First-principles data

Hf(OtBu)4 adsorbed on TiN(111), with a full layer of O in the places of the next N, molecular adsorption, coverage 0.68 nm⁻²
functional: vdW-DF2
remark: not checked against measurements; an idealized termination; a bond of the surface opens
adsorption energy E_ads (negative = exothermic): -1.88 eV

HCOOH bound to hydroxylated α-Al2O3(0001), areal density of bridging OH 15.3/nm², molecular adsorption, coverage 0.73 nm⁻²
functional: ωB97M-V//r2SCAN+rVV10
remark: not checked against measurements
adsorption energy E_ads (negative = exothermic): -0.94 eV

AlMe2Cl adsorbed on fluorinated MgO(111), with 13.1 bridging F per nm², molecular adsorption, coverage 1.09 nm⁻²
functional: HSE06-D3//r2SCAN+rVV10
remark: not checked against measurements; counts from the monomer, though the vapour can be largely dimers
adsorption energy E_ads (negative = exothermic): -0.68 eV

CO/CoSi2(111), clean surface, Si-Co-Si trilayer termination, molecular adsorption, coverage 0.91 nm⁻²
functional: r2SCAN+rVV10
remark: not checked against measurements
adsorption energy E_ads (negative = exothermic): -1.95 eV

Hdmap adsorbed on Ni(111), Hdmap: 1-dimethylamino-2-propanol
functional: optB88-vdW//rev-vdW-DF2
remark: the same calculation in rev-vdW-DF2 missed its lab check
E_ads (negative if bound): -1.25 eV
formation energy w.r.t. CH4(g) + H2O(g) + NH3(g) + H2(g): 3.23 eV

SiMe2(NMe2)2 adsorbed on Ru(0001), with a quarter layer of O in hcp hollows (2×2), coverage 0.99 per nm², intact
functional: r2SCAN+rVV10
remark: not checked against measurements
adsorption energy E_ads (negative = exothermic): -1.54 eV

MoF6 adsorbed on β-Si3N4(0001) with 6.0 F and 6.0 NH per nm², coverage 0.67 per nm², intact
functional: rev-vdW-DF2//r2SCAN+rVV10
remark: not checked against measurements; the gap nearly closes, so it's sensitive to the cell and method
adsorption energy E_ads (negative = exothermic): -0.29 eV

acetic acid adsorbed on Si(100)-(2×1), with one F on each dimer atom, molecular adsorption, coverage 0.85 nm⁻²
functional: RPBE-D3//r2SCAN+rVV10
remark: not checked against measurements; at best metastable, as a reacted form is lower in r2SCAN+rVV10
adsorption energy E_ads (negative = exothermic): -0.51 eV

HfCl4 on non-hydrogen-terminated diamond(100)(2×1) with symmetric dimer rows, molecular adsorption, coverage 0.99 nm⁻²
functional: rev-vdW-DF2//r2SCAN+rVV10
remark: the same calculation in r2SCAN+rVV10 missed its lab check
adsorption energy E_ads (negative = exothermic): -1.41 eV

HfCp(NMe2)3 adsorbed on hydroxylated bixbyite Y2O3(111), with 3.1 bridging OH per nm², molecular adsorption, coverage 0.52 nm⁻²
functional: rev-vdW-DF2//r2SCAN+rVV10
remark: not checked against measurements; a bond of the surface opens
adsorption energy E_ads (negative = exothermic): -0.94 eV

PH3(ads) on bare cubic-phase TaN(100), distorted, molecular adsorption, coverage 0.65 nm⁻²
functional: RPBE
remark: the same calculation in r2SCAN+rVV10 missed its lab check; the thin slab distorts; the surface is metastable, as it has a lower form
adsorption energy E_ads (negative = exothermic): -0.38 eV

SF6 on CH3-passivated amorphous SiO2 with 4.1 Si-bound CH3 groups per square nanometre, molecular adsorption, coverage 0.69 nm⁻²
functional: ωB97M-V//r2SCAN+rVV10
remark: not checked against measurements; one small patch, and a learned potential made the glass
adsorption energy E_ads (negative = exothermic): -0.39 eV